First-principles data

B2 IrAl [Pm-3m] by MS1 (remark: doubtful) -> mean Fermi velocity 4.305 10⁵ m/s